Computed values

## anatase (titanium(IV) oxide), yttrium–hydrogen complex (Y_Ti–H_i), charge 0, atom: Y with 6 O at 2.11 to 2.29 Å, part of the defect
PBEsol ΔSCF on r2SCAN geometries results
remark: such values missed their lab check, which had only other elements
core-level Y 3d binding-energy shift (relative to Y on Ti's site at charge -1): 0.34 eV